DFT results

When In3AlPSb3 in P3m1 is calculated with DFT-PBEsol, the density of states within about 0.2 eV of the Fermi level is 0.063 states/eV per atom, the shear modulus (Hill average) is 21.43 GPa, the Young's modulus (Hill average) is 56.02 GPa, the elastic constant C11 is 76.03 GPa, the elastic constant C12 is 36.62 GPa and the elastic constant C13 is 28.22 GPa.

We ran DFT (LDA) on tetragonal Ba2LiO4Sc in P4/mmm and found that its calculated smallest direct gap is 1.971 eV.

We ran r2SCAN-L on tetragonal AgAu2CuIn2 in P-4m2 and found that its volume is 21.5 Å³/atom.

We ran DFT-r2SCAN on tetragonal SeZr in P4/nmm and found that its density of states within about 0.2 eV of the Fermi level is 0.669 states/eV per atom.

When rhombohedral BiO8Sr3V in R3m is calculated with DFT-PBEsol (remark: doubtful), the hole mass (harmonic mean over directions) is 4.307 m_e.

When rhombohedral Ga3O8ScZn2 in R-3m is calculated with TASK, the hole mass (harmonic mean over directions) is 1.483 m_e.

When tetragonal ordered LaOCl0.5Br0.5 in P4mm is calculated with DFT-HSE06, the volume is 20.7 Å³/atom.

We ran SG4 on rhombohedral AsBa3H3P2Zn3 in R3 and found that its mean electronic relative permittivity is 10.68 and its long-wavelength refractive index (mean over directions) is 3.268.

When rhombohedral Se3SnZn in R-3 is calculated with DFT-PBEsol, the volume is 24.5 Å³/atom.

When rhombohedral Cu3Li in R-3m is calculated with DFT-HSE06, the density of states within about 0.4 eV of the Fermi level is 0.235 states/eV per atom and the highest zone-centre vibration of the computed cell is 404.5 cm⁻¹.

We ran DFT-r2SCAN on monoclinic BrClH2K4 in P2/m (biaxially strained by -1.5% in the (001) plane) and found that its lowest optical phonon at the zone centre (negative if imaginary) is 58.01 cm⁻¹.

We ran DFT-HSE06 on tetragonal AuBaMg2Si in I4mm and found that its lowest optical phonon at the zone centre (negative if imaginary) is 82.46 cm⁻¹.